Computed values

When NbN (Fm-3m) is calculated with r2SCAN meta-GGA, the reflectance (450 nm) is 87 %, the reflectance (550 nm) is 89 %, the reflectance (633 nm) is 90 % and the reflectance (650 nm) is 91 %.

When AlCr3 (Pm-3n) is calculated with r2SCAN meta-GGA, the volume is 14.5 Å³ per atom.

We ran r2SCAN meta-GGA on Sr2Au5Sn2 (C2/m) and found that its energy of formation is -0.50 eV per atom.

When Ca3Zn4 (Cmcm) is calculated with r2SCAN meta-GGA, the permittivity at 633 nm (ε1) is -11 and the permittivity at 633 nm (ε2) is 12.

We ran r2SCAN meta-GGA on Ni2HfAs (P63/mmc) and found that its nearest neighbours (Ni–As) is 2.41 Å and its nearest neighbours (Hf–Ni) is 2.65 Å.

We ran r2SCAN meta-GGA on WBa3O6 (P1) and found that its electron mass (at 4° from [10−1]) is 1.7 m_e, its electron mass (at 19° from the normal to the ac plane) is 2.5 m_e and its electron mass (at 11° from [111]) is 6.1 m_e.

When SbI2F6 (P-1) is calculated with r2SCAN+rVV10, the mean Bader charge (Sb) is 3.39 e, the mean Bader charge (I) is 0.47 e and the mean Bader charge (F) is -0.72 e.

When Al2O3 (P-31c) is calculated with r2SCAN meta-GGA, the bulk over shear modulus is 1.49, the longitudinal sound speed is 10.2 km/s, the transverse sound speed is 6.09 km/s, the mean sound speed is 6.74 km/s, the Debye temperature is 967 K and the minimum lattice thermal conductivity is 2.9 W/(m K). Measurements on Al2O3 (phase not stated) find a Debye temperature of 923 K (approximate). Measurements on Al2O3 (sapphire, R-3c) find a longitudinal speed of sound of 11.1 km/s (single crystal). Measurements on Al2O3 (α-corundum structure, R-3c) find a transverse speed of sound of 6.37 km/s (polycrystal, bulk density 3.972 g/cm3).